Simulation summary

YAuTe₂ (P4̄2₁m) by r2SCAN meta-GGA -> total magnetic moment per atom 0.00 μB per atom
HfGeI₆ (R3) by r2SCAN meta-GGA -> total magnetic moment per atom 0.00 μB per atom
CsGaP (P42/mcm) by r2SCAN meta-GGA -> total magnetic moment per atom 0.00 μB per atom
Ag₃Zn₄Ga (P6̄m2) by r2SCAN meta-GGA -> total magnetic moment per atom 0.00 μB per atom
BO (boron monoxide) (P2₁/c) by r2SCAN meta-GGA -> total magnetic moment per atom 0.00 μB per atom
CaNi2Si2 (I4/mmm) by r2SCAN meta-GGA -> total magnetic moment per atom 0.00 μB per atom
NaCuO (I4/mmm) by r²SCAN+U -> total magnetic moment per atom 0.00 μB per atom
Mg₂(NO₃)(OH)₃ (P2₁) by r²SCAN+rVV10 -> total magnetic moment per atom 0.00 μB per atom
FeMo₂O₄ (I4₁/amd) by r²SCAN+U (remark: the magnetic order is undecided) -> total magnetic moment per atom 0.00 μB per atom
cooperite (platinum(II) sulfide) by r2SCAN meta-GGA -> total magnetic moment per atom 0.00 μB per atom
L10 PdCd by r2SCAN meta-GGA -> total magnetic moment per atom 0.00 μB per atom
RbSnGe₂As₃ (Pnma) by r2SCAN meta-GGA -> total magnetic moment per atom 0.00 μB per atom
ScBe₆C₄ (R3̄m) by r2SCAN meta-GGA -> total magnetic moment per atom 0.00 μB per atom
Tb₅P₂S₃ (Immm) by r2SCAN meta-GGA (remark: 4f moments left out) -> total magnetic moment per atom 0.00 μB per atom
Rb2Mn3S4 (Ibam) by r²SCAN+rVV10 -> total magnetic moment per atom 0.00 μB per atom
Ba₂Pb(TeO₃)₃ (P3) by r²SCAN+rVV10 -> total magnetic moment per atom 0.00 μB per atom
Cu16O7 (I-43m) by r2SCAN meta-GGA -> total magnetic moment per atom 0.00 μB per atom
AuAlSiTe₄ (I4̄) by HSE06+D3 -> total magnetic moment per atom 0.00 μB per atom
CsNa₂Sn₃Sb₃ (P3m1) by r²SCAN+rVV10 -> total magnetic moment per atom 0.00 μB per atom
Fe3Pt7 (C2/m) by r2SCAN meta-GGA -> total magnetic moment per atom 1.23 μB per atom
LiY₂AlB₈ (Amm2) by r2SCAN meta-GGA -> total magnetic moment per atom 0.00 μB per atom
NiAs-type CrTe (P63/mmc) by r2SCAN meta-GGA -> total magnetic moment per atom 2.00 μB per atom [expt.: saturation moment per atom 1.2 μB (extrapolated to 0 K)]
LiY3S4 (Pm-3m) by r2SCAN meta-GGA -> total magnetic moment per atom 0.00 μB per atom
TlAgO₂ (P6₃/mmc) by r²SCAN+rVV10 -> total magnetic moment per atom 0.00 μB per atom